HSE06 predicts that Pb replacing Al (Pb_Al) in α-aluminum oxide in R-3c (charge 0, spin 1/2, about C3 symmetry, nucleus: Al with 6 O at 1.88 to 1.96 Å, 2.96 Å from the atom with the most spin) (remark: the isotropic part lacks core polarization) has a ²⁷Al isotropic hyperfine coupling constant of -2.72 MHz and a ²⁷Al dipolar hyperfine coupling b (A∥ = a_iso + 2b) of 0.38 MHz.

r²SCAN on HSE06 geometries predicts that the Zn–vacancy complex (Zn_Al–V_N) in 2H-aluminum nitride (charge +1, spin 1/2, about Cs symmetry, nucleus: Al with 4 N at 1.88 to 1.91 Å, 2.99 Å from the atom with the most spin, mean of 2 alike) (remark: the isotropic part lacks core polarization) has a ²⁷Al isotropic hyperfine coupling constant of 6.44 MHz and a ²⁷Al dipolar hyperfine coupling b (A∥ = a_iso + 2b) of 0.52 MHz.

HSE06 gives the Al–H complex (Al_Ti–H_i) in anatase titanium dioxide (charge +1, spin 1/2, about Cs symmetry, nucleus: Al with 6 O at 1.84 to 1.98 Å, part of the defect, 1.92 Å from the atom with the most spin) (remark: a lower, rearranged state exists; the isotropic part lacks core polarization) a ²⁷Al isotropic hyperfine coupling constant of -19.9 MHz and a ²⁷Al dipolar hyperfine coupling b (A∥ = a_iso + 2b) of 1.16 MHz.

PBEsol on HSE06 geometries gives the Al–vacancy complex (Al_Mg–V_Mg) in B1 magnesium oxide (charge +1, spin 1, about C2v symmetry, nucleus: Al with 6 O at 1.91 to 2.05 Å, part of the defect, 3.58 Å from the atom with the most spin) (remark: the isotropic part lacks core polarization) a ²⁷Al isotropic hyperfine coupling constant of -2.00 MHz and a ²⁷Al dipolar hyperfine coupling b (A∥ = a_iso + 2b) of 0.14 MHz.

PBEsol on HSE06 geometries gives the Al–B complex (Al_Si–B_Si) in 4H-silicon carbide (4H polytype, charge -1, spin 1/2, on the hexagonal site of Si and the quasi-cubic site of Si, about Cs symmetry, nucleus: Al with 4 C at 1.97 to 2.02 Å, part of the defect, 3.13 Å from the atom with the most spin) (remark: the isotropic part lacks core polarization) a ²⁷Al isotropic hyperfine coupling constant of 2.56 MHz and a ²⁷Al dipolar hyperfine coupling b (A∥ = a_iso + 2b) of 2.27 MHz.

PBEsol on HSE06 geometries predicts that Al replacing B (Al_B) in hexagonal boron nitride (at the measured lattice, charge -1, spin 1/2, about Cs symmetry, nucleus: Al with 3 N at 1.78 to 1.79 Å, part of the defect, 2.42 Å from the atom with the most spin) (remark: this charge is never the stable one; the isotropic part lacks core polarization) has a ²⁷Al isotropic hyperfine coupling constant of 359 MHz and a ²⁷Al dipolar hyperfine coupling b (A∥ = a_iso + 2b) of 26.3 MHz.